compound & symmetry & system & theory & remark & result \\
\hline
TaPd₆Te & P4/mmm & neutral vacancy on the palladium sublattice (V_Pd) (next to 8 Pd and 4 Te), 32-site supercell & r²SCAN & - & average outward relaxation of the first-neighbor shell around the defect -0.003 Å; maximum displacement of a host atom from its unrelaxed position 0.015 Å \\
ordered Li₂S₀.₅Se₀.₅ & P4/mmm & (101) slab, 10.0 Å thick & GGA-PBEsol & - & valence band maximum below the vacuum level 4.55 eV \\
BaPt2Al2 & P4/nmm & neutral Al-on-Pt antisite (5-fold site), 30-atom cell, from the pure elements & GGA-PBEsol & - & formation energy 1.95 eV \\
ordered InCl₀.₆I₀.₄ & C2/m & (100) slab, 12.7 Å thick & HSE03 & - & valence band maximum below the vacuum level 5.44 eV \\
Pt₂PdAu₉ & P4/mmm & - & r²SCAN & - & DOS within ~0.4 eV of EF 0.395 states/eV per atom \\
La₂CuSi₂ & C2/m & (010) slab, 8.4 Å thick & GGA-PBEsol & - & surface energy γ 1.38 J/m² \\
UPt₂Sn & P6₃/mmc & (11-20) slab, 6.2 Å thick & GGA-PBEsol & - & magnetic moment per atom 0.43 μB/atom \\
HgTl & - & (110) film, roughly 11 angstroms thick & HSE03 & doubtful & WF 3.77 eV \\
TiNiSi₄ & C2/m & neutral nickel-on-silicon antisite (Ni_Si) (next to 1 Ni, 3 Si and 3 Ti), 36-site supercell & r²SCAN & - & DOS within ~0.4 eV of EF 0.350 states/eV per atom \\
MnPt5Ni6 & Cmmm & - & r²SCAN & doubtful & Voigt–Reuss–Hill shear modulus 90.51 GPa; isotropic Young's modulus in the Voigt–Reuss–Hill (VRH) scheme 238.2 GPa; νH 0.316; longitudinal wave speed cL in a polycrystal 4.780 km/s; shear sound speed (polycrystalline) 2.479 km/s; ΘD (elastic) 351.4 K \\
V₂MoSi & Ama2 & (110) slab, 7.7 Å thick & HSE & - & DOS within ~0.2 eV of EF 0.558 states/eV per atom \\
TaPt₂ & I4/mmm & (110) slab, 4.8 Å thick & AM05 & - & calculated energy band gap 0.00 eV \\
ordered Ta₂W₀.₅Mo₀.₅ & P4/mmm & - & PET-MAD-S 1.6 (machine-learned potential) & - & average volume per atom 17.3 A^3/atom \\
Ca2SnTe3 & P-3m1 & (11-20) surface, 4.5 Å film & HSE & - & ⟨dNN⟩ 2.962 Å; slab thickness between the outermost nuclei 2.514 Å; shortest interatomic contact 2.888 Å \\
HfTa₂Nb₂ & R-3m & (0001) slab, 9.5 Å thick & GGA-PBEsol & - & surface energy γ 2.77 J/m² \\
Y2NiN2 & I4/mmm & Co substituting for Ni, 1 in 5 & HSE & - & DOS within ~0.4 eV of EF 0.148 states/eV per atom; spin polarization around the Fermi energy -27.84 %; M_tot per cell 1.461 μ_B; largest local magnetic moment (spin contribution) 1.844 μ_B \\